Calculated properties

harmonic transition-state theory on r2SCAN+rVV10//rev-vdW-DF2 predicts that the reaction Rh(C2H4)2(Cp)* → Rh(C2H4)2* + (Cp)* on Rh(111) precovered with 1.3 (Cp) per nm² (surface cell area 1.57 nm²) (remark: the same calculation in rev-vdW-DF2 missed its lab check on clean surfaces' barriers; the path may rise further; only an estimate, as no saddle converged; the slab's lower magnetic state isn't used; may be too fast, as any rise to the separated fragments isn't counted) has a log10 of the forward rate constant in s⁻¹ (200 °C) of 7.6, a log10 of the forward rate constant in s⁻¹ (300 °C) of 8.6 and a log10 of the forward rate constant in s⁻¹ (400 °C) of 9.3. harmonic transition-state theory on RPBE//rev-vdW-DF2 predicts that the surface reaction N2H4(ads) → 2 NH2(ads) on Mo(110) with CO preadsorbed at a coverage of 7.1 nm⁻² (surface cell area 1.12 nm²) has a log10 of the forward rate constant in s⁻¹ (200 °C) of 9.4, a log10 of the forward rate constant in s⁻¹ (300 °C) of 10.2, a log10 of the forward rate constant in s⁻¹ (400 °C) of 10.7 and a log10 of the backward rate constant in s⁻¹ (300 °C, per site at unit coverages) of -10.6. harmonic transition-state theory on optB88-vdW//rev-vdW-DF2 predicts that SiH(CH3)3* dissociation to Si(CH3)3* + H* at the (111) surface of platinum (remark: the same calculation in rev-vdW-DF2 missed its lab check on barriers; the path may rise further; it probably has a faster way to split; only an estimate, as no saddle converged) has a log10 of the forward rate constant in s⁻¹ (200 °C) of 5.6, a log10 of the forward rate constant in s⁻¹ (300 °C) of 6.6, a log10 of the forward rate constant in s⁻¹ (400 °C) of 7.3, a log10 of the backward rate constant in s⁻¹ (300 °C, per site at unit coverages) of -5.1 and a log10 of the reaction probability per collision from the gas (300 °C) of -3.2. harmonic transition-state theory on RPBE//rev-vdW-DF2 predicts that ZrHCl3* dissociation to ZrCl3* + H* on the (110) face of Al-terminated D0₂₃ (ZrAl3-type) ZrAl3 has a log10 of the forward rate constant in s⁻¹ (200 °C) of 7.5, a log10 of the forward rate constant in s⁻¹ (300 °C) of 8.6, a log10 of the forward rate constant in s⁻¹ (400 °C) of 9.4 and a log10 of the backward rate constant in s⁻¹ (300 °C, per site at unit coverages) of 12.1. harmonic transition-state theory on optB88-vdW//rev-vdW-DF2 predicts that CHCF* dissociation to CCF* + H* at the (100) surface of iridium (remark: the same calculation in rev-vdW-DF2 missed its lab check on barriers) has a log10 of the forward rate constant in s⁻¹ (200 °C) of 1.7, a log10 of the forward rate constant in s⁻¹ (300 °C) of 3.7, a log10 of the forward rate constant in s⁻¹ (400 °C) of 5.2, a log10 of the backward rate constant in s⁻¹ (300 °C, per site at unit coverages) of 6.9 and a log10 of the reaction probability per collision from the gas (300 °C) of 0.0. harmonic transition-state theory on r2SCAN+rVV10//rev-vdW-DF2 predicts that the reaction Pt(CH3)2(CO)2* → Pt(CH3)2(CO)* + CO* on Si-terminated PtSi(011) (axes b < a < c) precovered with 17.7 Pt per nm² (surface cell area 1.58 nm²) (remark: the same calculation in rev-vdW-DF2 missed its lab check on clean surfaces' barriers; an adsorbed state may be short-lived; it may split as it lands; may be too fast, as any rise to the separated fragments isn't counted) has a log10 of the forward rate constant in s⁻¹ (200 °C) of 11.9, a log10 of the forward rate constant in s⁻¹ (300 °C) of 12.1 and a log10 of the forward rate constant in s⁻¹ (400 °C) of 12.2. harmonic transition-state theory on RPBE//rev-vdW-DF2 gives the reaction Cu(P(CH3)3)(Cp)* → Cu(P(CH3)3)* + (Cp)* on Al-terminated θ-CuAl2(001) precovered with 6.6 CH3 per nm² (surface cell area 1.83 nm²) (remark: the surface itself rearranges; the saddle has no imaginary mode on a rigid slab; the layer rearranges into a higher form than its reference, and a lower one may exist; may be too fast, as any rise to the separated fragments isn't counted; the reactant is unbound in this method, so this means little) a log10 of the forward rate constant in s⁻¹ (200 °C) of -14.4, a log10 of the forward rate constant in s⁻¹ (300 °C) of -10.1 and a log10 of the forward rate constant in s⁻¹ (400 °C) of -7.1. harmonic transition-state theory on rev-vdW-DF2 predicts that the reaction Ru(PhEt)(chd)* → Ru(cyclo[C(CHCH3)CHCHCHCHCH])(chd)* + H* on Ru(10-11) (PhEt: ethylbenzene, chd: 1,3-cyclohexadiene) (remark: this method missed its lab check on barriers; an adsorbed state has a lower form, perhaps behind a barrier) has a log10 of the forward rate constant in s⁻¹ (200 °C) of 10.0, a log10 of the forward rate constant in s⁻¹ (300 °C) of 10.6 and a log10 of the forward rate constant in s⁻¹ (400 °C) of 11.0. harmonic transition-state theory on r2SCAN+rVV10//rev-vdW-DF2 gives SiH3CH3* → SiH2CH3* + H* over Ni/Si-terminated NiSi(111) carrying 1.9 dmap/nm² (1.54 nm² cell, dmap: 1-dimethylamino-2-propoxide) (remark: the same calculation in rev-vdW-DF2 missed its lab check on clean surfaces' barriers; an adsorbed state may be short-lived; the layer has a lower arrangement that the search missed; the saddle has no imaginary mode on a rigid slab; the barrier may be too low, as DFT didn't follow the whole path) a log10 of the forward rate constant in s⁻¹ (200 °C) of 12.8, a log10 of the forward rate constant in s⁻¹ (300 °C) of 12.5 and a log10 of the forward rate constant in s⁻¹ (400 °C) of 12.2. harmonic transition-state theory on RPBE//rev-vdW-DF2 predicts that ScCl3(ad) → ScCl2(ad) + Cl(ad) on Al/Sc-terminated Al3Sc(111) precovered with CH3CH(CH2)CH3 at 3.4 × 10¹⁴ cm⁻² (surface cell area 1.16 nm²) (remark: the layer rearranges into a higher form than its reference, and a lower one may exist; the saddle has no imaginary mode on a rigid slab; may be too fast, as any rise to the separated fragments isn't counted; the reactant is unbound in this method, so this means little) has a log10 of the forward rate constant in s⁻¹ (200 °C) of 10.6, a log10 of the forward rate constant in s⁻¹ (300 °C) of 11.0 and a log10 of the forward rate constant in s⁻¹ (400 °C) of 11.2. harmonic transition-state theory on optB88-vdW//rev-vdW-DF2 gives the reaction Hf(NH2)Cp2Cl2* → HfCp2Cl2* + NH2* on Hf/N-terminated HfN(100) (remark: the same calculation in rev-vdW-DF2 missed its lab check on barriers; an adsorbate's ring lies on the surface, and has nearly left its metal) a log10 of the forward rate constant in s⁻¹ (200 °C) of -2.1, a log10 of the forward rate constant in s⁻¹ (300 °C) of 0.6 and a log10 of the forward rate constant in s⁻¹ (400 °C) of 2.4. harmonic transition-state theory on optB88-vdW//rev-vdW-DF2 gives O transfer to the surface (MoOCl4* → MoCl4* + O*) on the Si-terminated Mo3Si(110) slab with a preadsorbed H layer of 14.8 atoms nm⁻² (surface cell area 1.35 nm²) (remark: the same calculation in rev-vdW-DF2 missed its lab check on clean surfaces' barriers; the layer rearranges into a higher form than its reference, and a lower one may exist; it may split as it lands; the saddle has no imaginary mode on a rigid slab; the saddle is mainly another motion than the bond's breaking; may be too fast, as any rise to the separated fragments isn't counted) a log10 of the forward rate constant in s⁻¹ (200 °C) of 5.2, a log10 of the forward rate constant in s⁻¹ (300 °C) of 6.4 and a log10 of the forward rate constant in s⁻¹ (400 °C) of 7.3.